When Ti2TaVSi8 (C222) is calculated with SevenNet-l3i5 (machine-learned potential), the bulk elastic modulus is 157 GPa.
We ran MACE-MPA-0 (machine-learned potential) on CrZrN2 (P4/mmm) and found that its bulk elastic modulus is 218 GPa.
Experiment gives Sr (fcc, Fm-3m) a bulk modulus of 12 GPa. When bcc Sr is calculated with DFT (PBE), the bulk elastic modulus is 12 GPa.
When AlCo3 (Pm-3m) is calculated with DFT (PBEsol), the bulk elastic modulus is 210 GPa.
We ran PET-OMat-S (machine-learned potential) on the iron molybdenum silicide FeMoSi2 (P2_1) and found that its bulk elastic modulus is 191 GPa.
When the titanium vanadium silicide TiVSi4 (F222) is calculated with PET-OMat-S (machine-learned potential), the bulk elastic modulus is 157 GPa.
We ran SevenNet-0 (machine-learned potential) on the manganese iron indium oxide MnFeIn4O8 (F-43m) (remark: not the ground state) and found that its bulk elastic modulus is 128 GPa.
When L12 AgPd3 is calculated with DFT (PBE), the bulk elastic modulus is 146 GPa.
When MgCd2HgSe4 (Cm) is calculated with DFT (PBEsol), the bulk elastic modulus is 51 GPa.
We ran PET-MAD-S 1.6 (machine-learned potential) on intermetallic Ag7Au5In2Sn2 (I-42m) and found that its bulk elastic modulus is 84 GPa.
When zinc-blende Si0.5Ge0.5 is calculated with DFT (LDA), the bulk elastic modulus is 86 GPa.
We ran MACE-MPA-0 (machine-learned potential) on ordered Al0.25In0.75Sb0.5As0.5 (Cmm2) and found that its bulk elastic modulus is 48 GPa.
We ran DFT (PBEsol) on CoAg2Sn2 (P-6m2) and found that its bulk elastic modulus is 112 GPa.
When the yttrium titanium nickel oxide Y4Ti3NiO12 (P-1) is calculated with SevenNet-0 (machine-learned potential) (remark: not the ground state), the bulk elastic modulus is 164 GPa.
When Pb4S3Se (Pmmm) is calculated with SevenNet-0 (machine-learned potential), the bulk elastic modulus is 48 GPa.
We ran MACE-MPA-0 (machine-learned potential) on intermetallic FeNiSn2 (P6/mmm) and found that its bulk elastic modulus is 105 GPa.